Calculated properties

Crystal & Space group & System & Theory & Result \\
\hline
scandium aluminate & Cm & - & PBEsol & mean first-shell distance at the Sc site 2.112 Å \\
Mg$_{2}$ZnO$_{3}$ & C2/m & under biaxial strain of -2% in the (001) plane & SevenNet-0 (machine-learned potential) & E(ε) − E(0) 7.117 meV atom⁻¹; ⟨σ$_{∥}$⟩ (tension positive) -6.015 GPa \\
rutile hafnium oxide & P4$_{2}$/mnm & - & AM05 & harmonic mean of the directional hole effective masses 1.918 mₑ \\
MoCoP$_{2}$ & P$\bar{3}$m1 & - & PBE & DOS near E$_{F}$ (about ±0.2 eV) 0.555 states/eV per atom; mean Fermi speed 3.885 10⁵ m/s \\